Simulation summary

| Formula | Symmetry | System | measured | Method | Calculated widest band gap in the vicinity of the Fermi level [eV] | Calculated energy gap between occupied and unoccupied states [eV] |
|---|---|---|---|---|---|---|
| ordered In₀.₅Al₀.₅N | P3m1, No. 156 | neutral vacant nitrogen site (next to 4 In), 32-atom cell | In0.5Al0.5N (alloy, wurtzite, P63mc): optical gap 2.56 eV (film, sputtered on sapphire, degenerate n-type 10^20-10^21 cm-3, Burstein-Moss shifted) | r2SCAN0 | 1.836 | 0.000 |
| ordered Ge₀.₅Si₀.₅O₂ | Cmmm, No. 65 | - | - | HSE06@PBE | 4.648 | 4.648 |
| Li₂ZrMoO₆ | R3, No. 146 | tungsten substituting for molybdenum, 1 in 4 | - | PBE0@PBE | 5.707 | 5.707 |
| SbSeI | Pnma, No. 62 | tellurium substituting for iodine, 25% Te | undoped SbSeI (Pnma): optical gap 1.63 eV (optical absorption) | PBE+D3(BJ) | 0.994 | 0.000 |